Calculated properties

| formula | space group | case | method | remark | density of states within about 0.4 eV of the Fermi energy [states/eV per atom] |
|---|---|---|---|---|---|
| tetragonal Sr2Zn3Al4Si | P-4m2, No. 115 | - | DFT (r2SCAN) | - | 0.301 |
| Sc4AgZn2In | R-3m | Sn substituting for Zn, 1 in 8 | DFT (PBEsol) | - | 0.849 |
| monoclinic Ti4NbNi3Ge4 | Pm, No. 6 | substitutional Au impurity at the Ni site (3-fold site), 1 of 6 replaced | WC | - | 0.699 |
| rhombohedral Al8C3N4 | R-3m, No. 166 | substitutional Li impurity at the Al site (next to 1 C and 3 N), 1 of 24 replaced | DFT (r2SCAN) | - | 0.135 |
| trigonal ZrMoSeTe3 | P3m1, No. 156 | substitutional P impurity at the Te site (site 3 of 3), 1 of 12 replaced | optB88-vdW | - | 0.396 |
| orthorhombic ScPtZn | Cmcm, No. 63 | neutral Zn monovacancy, 36 atoms/cell | hybrid DFT (HSE06) | - | 0.400 |
| tetragonal Y5InSe4 | I4/m, No. 87 | neutral antisite In on the Y sublattice (next to 2 In and 4 Se), 30 atoms/cell | DFT (PBEsol) | - | 0.377 |
| trigonal Pt2Al3 | P-3m1, No. 164 | substitutional Ti impurity at the Pt site, 1 of 18 replaced | hybrid DFT (HSE06) | - | 0.228 |
| orthorhombic Sr3Mg4Au4 | Immm, No. 71 | neutral antisite Mg on the Au sublattice (8-fold site), 33 atoms/cell | r2SCAN+SOC | - | 0.481 |
| orthorhombic HfWSi | Pnma, No. 62 | substitutional Al impurity at the Si site, 1 of 8 replaced | GAM | - | 0.360 |
| rhombohedral ScPt2Zn2Ga2 | R-3m, No. 166 | neutral antisite Zn on the Sc sublattice, 28 atoms/cell | r2SCAN+D3(BJ)-ATM+SOC | - | 0.360 |
| orthorhombic WP2 | Cmc21, No. 36 | substitutional C impurity at the P site (5-fold site), 12.5% C doping | DFT (r2SCAN) | - | 0.232 |
| trigonal Sn4Ge11Si | P3m1, No. 156 | neutral Sn monovacancy (site 4 of 4), 48 atoms/cell | DFT (PBEsol) | doubtful: a label or description may not fit the structure that was computed | 0.165 |
| Pt2Pd3Cu | P4/mmm | neutral N interstitial, 54-atom cell | r2SCAN+rVV10 | - | 1.168 |
| monoclinic NbW3S8 | Pm, No. 6 | substitutional Bi impurity at the S site (site 7 of 8), 1 of 32 replaced | rev-vdW-DF2 | - | 0.274 |
| BaLa2Cu | P-3m1 | - | AM05 | - | 1.687 |
| tetragonal Hf3Ti2N5 | I4/mmm, No. 139 | substitutional Ta impurity at the Hf site (site 2 of 2), 1 of 15 replaced | DFT (PBEsol) | - | 0.385 |
| enargite-type Cu3SbS4 | - | substitutional Pt impurity at the Cu site (site 1 of 2), 1 of 12 replaced | hybrid DFT (HSE06) | - | 0.136 |
| tetragonal Ru2Al3 | I4/mmm, No. 139 | - | vdW-DF-cx | - | 0.351 |
| trigonal Hf2NbSe2Te4 | P3m1, No. 156 | - | optB88-vdW | - | 0.373 |
| ZrRhZnIn | F-43m | - | r2SCAN+SOC | - | 0.398 |
| orthorhombic TaIr(001) surface | Pmma, No. 51 | film 4.8 angstroms in thickness | DFT (r2SCAN) | - | 0.697 |
| tetragonal Au4Cu4Ge | I4/mmm, No. 139 | substitutional In impurity at the Au site, 1 of 12 replaced | TM | - | 0.311 |
| tetragonal Rh3Ni3Cu2Al8 | P4/mmm, No. 123 | neutral antisite Ni on the Cu sublattice, 32 atoms/cell | vdW-DF2 | - | 0.399 |